First-principles data

| compound | symmetry | system | functional | remark | energy of formation [eV] |
|---|---|---|---|---|---|
| triclinic intermetallic Fe4Pt5Ni4 | P-1, No. 2 | neutral iron on the platinum site (next to 4 Fe and 8 Pt), 26-atom supercell, referenced to the pure elements | r2SCAN | - | 0.2 |
| monoclinic SnSi6 (tin silicide) | C2/m, No. 12 | neutral interstitial lithium atom, tin-rich, 42 atoms/cell | optB88-vdW | doubtful: it includes the strain energy of another functional's geometry | 0.2 |
| hexagonal intermetallic ZrMn6GaSn5 | P-6m2, No. 187 | neutral tin monovacancy (site 1 of 4), 39-atom supercell, referenced to the pure elements | PBEsol | - | 3.0 |
| monoclinic MgSSe5Zn5 | Pm, No. 6 | neutral magnesium on the zinc site (site 4 of 5), 24-atom supercell, referenced to the pure elements | r2SCAN+D3(BJ)+SOC | doubtful: it includes the strain energy of another functional's geometry | -1.3 |
| chalcopyrite CuGaSe2 | I-42d | neutral Ga-on-Cu antisite, 32-atom cell, from the pure elements | LDA | - | 1.6 |
| tetragonal RbLiZnSe2 (rubidium lithium zinc selenide) | I-4m2, No. 119 | neutral zinc on the lithium site, 25-atom supercell, referenced to the pure elements | PBEsol | - | 2.7 |
| orthorhombic B5N4P | Imm2, No. 44 | neutral boron monovacancy (next to 3 N), 70-atom supercell, referenced to the pure elements | vdW-DF2 | doubtful: it includes the strain energy of another functional's geometry | 3.3 |
| TiTaNb6 | Amm2 | neutral H interstitial, 32-atom cell, from the pure elements | r2SCAN | - | -0.5 |
| tetragonal intermetallic Hf2MnRh | P4/mmm, No. 123 | neutral manganese on the rhodium site, 32-atom supercell, referenced to the pure elements | PBEsol | - | 1.9 |
| monoclinic Mo3Se7TaTe | Cm, No. 8 | neutral selenium monovacancy (site 3 of 7), 24-atom supercell, referenced to the pure elements | rVV10 | doubtful: it relaxed to a cell whose proportions differ from the given one's by over 8% | 2.8 |
| tetragonal O4SbV | I4_1md, No. 109 | neutral vanadium monovacancy, 24-atom supercell, referenced to the pure elements | r2SCAN+D3(BJ) | - | 6.8 |
| Pb6Se5Te | Pmmm | neutral Pb vacancy (site 4 of 4), 24-atom cell, from the pure elements | MS1 | doubtful: it includes the strain energy of another functional's geometry | 2.1 |
| trigonal YCu2As2 (yttrium copper arsenide) | P-3m1, No. 164 | neutral yttrium monovacancy, 30-atom supercell, referenced to the pure elements | r2SCAN | - | 5.2 |
| trigonal Sr3Fe2GaO9 (strontium iron gallium oxide) | P-3m1, No. 164 | neutral oxygen monovacancy (next to 2 Fe), 45-atom supercell, referenced to the pure elements | r2SCAN | - | 0.8 |
| TaMo2Si2C5 | P3m1 | neutral C vacancy (site 4 of 5), 40-atom cell, from the pure elements | PBEsol | - | 1.4 |
| monoclinic S3SeSn4Te4 | Cm, No. 8 | neutral selenium monovacancy, 48-atom supercell, referenced to the pure elements | LDA | doubtful: it includes the strain energy of another functional's geometry | 0.6 |